{"compound": "Mn4CuO8", "space_group": "C2/m", "system": "(100) surface, 3.8 Å film", "method": "DFT (r2SCAN)", "E_vac − E_F [eV]": 5.7}
{"compound": "Y2Zn2In", "space_group": "P4/mbm", "system": "La substituting for Y, site fraction 1/12", "method": "DFT (PBEsol)", "substitution energy [eV]": 0.3}
{"compound": "Sc6Au5Ga", "space_group": "C2/m", "system": "neutral N interstitial, 36-atom cell", "method": "GAM", "DOS near E_F (about ±0.4 eV) [states/eV per atom]": 0.908}
{"compound": "HfVS4", "space_group": "P-3m1", "method": "OFR2", "DOS near E_F (about ±0.4 eV) [states/eV per atom]": 0.398, "degree of spin polarisation around E_F [%]": 84.99, "maximum local spin moment [μ_B]": 1.189}
{"compound": "TaRh", "space_group": "P2/m", "system": "(001) surface, 18.1 Å film", "method": "PET-MAD-S 1.6 (machine-learned potential)", "surface energy σ [J/m²]": 2.3}
{"compound": "ScPdCu", "space_group": "Cmcm", "method": "DFT (r2SCAN)", "DOS near E_F (about ±0.2 eV) [states/eV per atom]": 0.677}
{"compound": "TiV2", "system": "thin film exposing the (10-10) face, about 13 Å thick, with tantalum in place of the outermost vanadium", "method": "SOGGA", "calculated energy gap [eV]": 0.0}
{"compound": "TiMo4S8Se2", "space_group": "Cm", "method": "rVV10", "cell volume per atom [Å³/atom]": 19}